DFT results

crystal	space group	functional	calculated difference between the lowest direct and fundamental band gaps (E_dir − E_g) in DD-RSH-CAM [eV]
chalcopyrite AgInSe₂	-	DD-RSH-CAM with spin-orbit coupling	0.00
Ga₃AlN₄	Pm	DD-RSH-CAM with spin-orbit coupling	0.00